Calculated properties

At the r²SCAN on r²SCAN+rVV10 geometries level, a surface O atom (bonded to 3 Hf, and to Ti of the adsorbate; 1.5 Å below the adsorbate-free surface's top heavy atom) beside the adsorbed product of the step O-H* + Ti(OiPr)4 → O-Ti(OiPr)3* + iPrOH on (-111) face of monoclinic-phase HfO2 hydroxylated to 2.3 terminal and 2.3 bridging OH nm⁻² with 2.3 coadsorbed H2O nm⁻² (surface coverage 0.76 nm⁻²) (remark: the product may have lower forms) shows an initial-state Bader charge of O (no core hole) of -1.34 e and an O Bader charge (core-hole state, incl. hole charge) of -0.83 e.